CoTaSi [Pnma, no. 62], titanium substituting for tantalum (Ti_Ta), on 1 of 8 sublattice sites by r²SCAN → substitution energy -0.31 eV
ordered Rb₀.₅K₀.₅MgH₃ [P4/mmm, no. 123], cesium substituting for potassium (Cs_K), on 1 of 4 sublattice sites by optB86b-vdW (remark: doubtful: it includes the strain energy of another functional's geometry) → substitution energy 0.36 eV
Ir₄LaSe₈ [R3̄m, no. 166], phosphorus substituting for selenium (P_Se) (site 1 of 2), on 1 of 16 sublattice sites by PET-OMAD-S (machine-learned potential) → substitution energy 0.38 eV
InSbSnS [R3m], Ga substituting for In, 1 in 8 by HSE (remark: doubtful: it includes the strain energy of another functional's geometry) → substitution energy 0.10 eV
Ga₆InSb₇ [P1, no. 1], cadmium substituting for gallium (Cd_Ga) (site 1 of 3), on 1 of 12 sublattice sites by optB88-vdW (remark: doubtful: it includes the strain energy of another functional's geometry) → substitution energy 0.56 eV
TaP [I4₁md, no. 109], scandium substituting for tantalum (Sc_Ta), on 1 of 18 sublattice sites by PET-OMat-S+D3(BJ) (machine-learned potential) → substitution energy -0.28 eV
TaSe₂ [P6̄m2, no. 187], tin substituting for selenium (Sn_Se) (site 1 of 4), on 1 of 32 sublattice sites by rev-vdW-DF2 (remark: doubtful: it includes the strain energy of another functional's geometry) → substitution energy 2.22 eV
AlZn₂AgO₄ [I4̄2m, no. 121], chlorine substituting for oxygen (Cl_O), on 1 of 20 sublattice sites by HSE (remark: doubtful: it includes the strain energy of another functional's geometry) → substitution energy 2.60 eV
TaCr2 [Fd-3m], Mn substituting for Ta, 1 in 8 by GGA-PBEsol → substitution energy 1.14 eV
ZnAu₂Pd₉ [P4/mmm, no. 123], copper substituting for palladium (Cu_Pd) (site 1 of 4), on 1 of 18 sublattice sites by PET-OMat-S (machine-learned potential) → substitution energy -0.16 eV
Hf2CoGe2 [Cmmm], Fe substituting for Co, 1 in 6 by HSE (remark: doubtful: it includes the strain energy of another functional's geometry) → substitution energy -4.15 eV
CuLi₃Cl₄ [R3m, no. 160], bromine substituting for chlorine (Br_Cl) (site 4 of 4), on 1 of 16 sublattice sites by GGA-PBEsol → substitution energy 0.44 eV
FeB-type ZrGe, aluminum substituting for germanium (Al_Ge), on 1 of 16 sublattice sites by r²SCAN → substitution energy 0.34 eV
B11 AgTi, zirconium substituting for titanium (Zr_Ti), on 1 of 16 sublattice sites by PET-MAD-S 1.6 (machine-learned potential) → substitution energy 0.18 eV
Sr3V2O8 [R-3m], Mo substituting for V, 1 in 4 by GGA-PBEsol → substitution energy 3.12 eV
Y₆Sb₂As₃Te [P1̄, no. 2], tungsten substituting for antimony (W_Sb), on 1 of 6 sublattice sites by GGA-PBEsol → substitution energy 6.75 eV